Calculated properties

When Ga2Nb3Ti (100) (Cmmm, #65) (thickness t = 10.7 Å) is calculated with DFT (PBEsol), the DOS within ~0.2 eV of EF is 0.886 states/eV per atom.
When HgCd2BeTe4 (I-42m, #121) is calculated with r2SCAN meta-GGA, the elastic stiffness c33 is 60.70 GPa, the elastic stiffness c44 is 24.40 GPa, the ΔH_mix relative to BeCd3Te4 (I-42m) and BeHg3Te4 (I-42m) is 0.595 meV atom⁻¹, the polycrystalline Poisson's ratio ν (Hill average) is 0.318, the polycrystalline longitudinal elastic wave velocity vl is 3.336 km s⁻¹ and the shear sound speed (polycrystalline) is 1.722 km s⁻¹.
We ran EAM (force field) on the (010) surface of WMo (Cmme) (4.5 Å film) and found that its surface energy is 2.4 J/m2.
When CsHgTlCl6 (P312) is calculated with DFT (PBEsol), the effective mass of electrons is 0.86 m₀.
We ran r2SCAN meta-GGA on GaIn4AsPSb3 (Pm) and found that its mass per unit volume is 5.415 g/cc, its nearest-neighbor distance averaged over all atoms is 2.641 Å, its unit cell dimension a is 7.630 Å, its lattice parameter b is 4.442 Å, its lattice parameter c is 18.27 Å and its angle between the a and c axes of the conventional cell is 97.82 °.
We ran r2SCAN+D3(BJ) on Ca2PN3 (001) (Cmce, #64) (thickness t = 5.6 Å) and found that its surface energy is 1.5 J/m2.
We ran HSE06+D3 on NaH2I (P21/m, #11) and found that its calculated Eg^dir is 5.474 eV.
When Ti2HfN2 (010) (Immm, #71) (thickness t = 8.2 Å) is calculated with r2SCAN meta-GGA, the nearest-neighbor distance averaged over all atoms is 2.067 Å, the slab thickness d between the centres of the outermost atoms is 6.348 Å and the shortest nearest-neighbor distance is 1.992 Å.